Calculated properties

With transition-state theory on optB88-vdW//r2SCAN+rVV10 (no better than guessing on published processes), we obtain for the initial uptake of RuO4 with no inhibitor on Ge(100)-(2×1) with H-Ge-Ge-H dimers versus OH-terminated amorphous SiO₂ (4.1 groups/nm²) (precursor at 10 Pa) (remark: r2SCAN+rVV10 missed its lab check on sticking probabilities; first steps on ideal surfaces, not a film's selectivity; one patch of a glass that a learned potential made; the limits are for a further step that takes 1 s or no time; the slab has a lower form; this approach missed its lab check on selectivity) a lower bound on log10 of the uptake rate on hydrogen-terminated germanium relative to SiO₂ at 150 °C of 10.1, a lower bound on log10 of the uptake rate on hydrogen-terminated germanium relative to SiO₂ at 250 °C of 9.0, a lower bound on log10 of the uptake rate on hydrogen-terminated germanium relative to SiO₂ at 350 °C of 8.1, an upper limit of the log10 uptake rate ratio, H-terminated Ge vs. SiO₂, at 150 °C of 22.2, an upper limit of the log10 uptake rate ratio, H-terminated Ge vs. SiO₂, at 250 °C of 21.0 and an upper limit of the log10 uptake rate ratio, H-terminated Ge vs. SiO₂, at 350 °C of 20.2.